Formula  Symmetry  Case  Theory  Remark  E_form [eV]
CaSn₂S₅ (calcium tin sulfide)  Pmmn  neutral S monovacancy (4-fold site), 32-atom supercell, elemental reference states  TM  doubtful: it includes the strain energy of another functional's geometry  1.83
MnPdAl2  P4/mmm  neutral Mn-on-Pd antisite, 32-atom cell, from the pure elements  SevenNet-l3i5 (machine-learned potential)  -  1.44
ScPtAu  I4mm  neutral Au vacancy, 27-atom cell, from the pure elements  SG4  -  1.48
Y₂HfPt₃Si₄ (yttrium hafnium platinum silicide)  P4̄m2  neutral Y monovacancy, 30-atom supercell, elemental reference states  DFT-HSE06  doubtful: it includes the strain energy of another functional's geometry  4.73
Ga₄Al₂As₅Sb  P1  neutral As monovacancy (site 1 of 5), 24-atom supercell, elemental reference states  DFT-r2SCAN  -  3.20
MoPt₂Si₃ (molybdenum platinum silicide)  Pmc2₁  neutral Mo interstitial, 24-atom supercell, elemental reference states  r2SCAN+SOC  doubtful: it includes the strain energy of another functional's geometry  4.41
intermetallic Ca₄ZnSn₂  R3̄m  neutral Sn on the Zn site, 28-atom supercell, elemental reference states  DFT-r2SCAN  -  0.30
uranium diantimonide  P4/nmm  neutral Sb interstitial, U-rich limit, 24-atom supercell  DFT-PBEsol  doubtful: the cell, or its vacuum, may be too small for this result  1.80
AgCu2SbSe4  I-42m  neutral Sb-on-Se antisite, 32-atom cell, from the pure elements  PET-OMAD-S (machine-learned potential)  -  0.71
Cd₂Hg₂STe₃  Pmm2  neutral Hg on the Cd site (next to 2 S and 2 Te), 32-atom supercell, elemental reference states  DFT (LDA)  doubtful: it includes the strain energy of another functional's geometry  0.60
titanium aluminide  I4₁/amd  neutral Ti monovacancy, Ti-rich limit, 36-atom supercell  DFT-PBEsol  -  2.91
Ba3Ga4Si2  C2/m  neutral Si interstitial, 27-atom cell, from the pure elements  DFT-HSE06  doubtful: it includes the strain energy of another functional's geometry  1.27
BaInTaO₅ (barium indium tantalum oxide)  C2/c  neutral In on the Ta site, 32-atom supercell, elemental reference states  PET-OMat-S (machine-learned potential)  -  9.04
MoReS2Te2  Imm2  neutral S-on-Re antisite, 24-atom cell, from the pure elements  LAK  doubtful: it includes the strain energy of another functional's geometry  3.25
YRuSi (yttrium ruthenium silicide)  P4/nmm  neutral Si monovacancy, 24-atom supercell, elemental reference states  DFT-PBEsol  -  4.40
intermetallic La₂Cu₃ZnAl₄  P4̄m2  neutral Cu on the Al site (site 1 of 3), 30-atom supercell, elemental reference states  DFT-r2SCAN  -  1.18